Calculated properties

## TiPd2Ag4 (space group #12)
r2SCAN results
d_min(Pd–first shell): 2.651 angstrom
longest Pd bond length in the first coordination shell: 3.137 angstrom

## PdNb2S6 (space group C2/m)
r2SCAN+D3(BJ) results
d_min(Pd–first shell): 2.327 angstrom
longest Pd bond length in the first coordination shell: 2.338 angstrom